DFT results

Within r2SCAN on r2SCAN+rVV10 geometries, a surface Rh atom (bonded to H and 9 Rh; level with the adsorbate-free surface's top heavy atom; one of 2 alike) beside reacted EtSH (split into C2H5S (on Rh) and H (on Rh)) on Rh(111) (clean surface) (coverage 1.01 × 10¹⁴ cm⁻²) (remark: other products may be lower) is found to have a ground-state partial charge on Rh from Bader analysis of -0.01 e and a Bader charge of Rh with the core hole (hole charge included) of -0.13 e.